Calculated properties

With HSE06 hybrid DFT, we obtain for a substitutional H impurity at the Se site in zinc-blende ZnSe (F-43m) (remark: this method missed its lab check) a highest stable charge of 1 e and a lowest stable charge of -1 e.

With HSE06 hybrid DFT, we obtain for a substitutional F impurity at the O site in alpha-stannous oxide (P4/nmm) (remark: this method missed its lab check) a highest stable charge of 1 e and a lowest stable charge of 0.00 e.

Calculations on Mo on Sn's site in rutile SnO2 (P42/mnm) with HSE06 hybrid DFT (remark: a further charge may be stable) yield a highest stable charge of 2 e and a lowest stable charge of 0.00 e.

Calculations on C in an interstitial position in zinc-blende aluminium arsenide (F-43m) with r2SCAN with HSE06 band edges (remark: a lower state may be missing) yield a highest stable charge of 1 e and a lowest stable charge of -2 e.

With DD-RSH-CAM, we obtain for a substitutional Ta impurity at the Ga site in corundum-type gallia (remark: a further charge may be stable) a highest stable charge of 2 e and a lowest stable charge of 0.00 e.

With DD-RSH-CAM, we obtain for a substitutional Si impurity at the O site in ferroelectric LN (R3c) (remark: a further charge may be stable) a highest stable charge of 6 e and a lowest stable charge of -2 e.

With r2SCAN with HSE06 band edges, we obtain for a substitutional Nb impurity at the Si site in zircon (ZrSiO4) (remark: this method missed its lab check) a highest stable charge of 1 e and a lowest stable charge of -1 e.

With r2SCAN with HSE06 band edges, we obtain for a substitutional Bi impurity at the Si site in C40 moly disilicide (remark: a further charge may be stable; this method missed its lab check) a highest stable charge of 1 e and a lowest stable charge of 0.00 e.